First-principles data

Al2Ga2PAs3 in Pmm2 | DSH | computed minimum direct band gap: 2.177 eV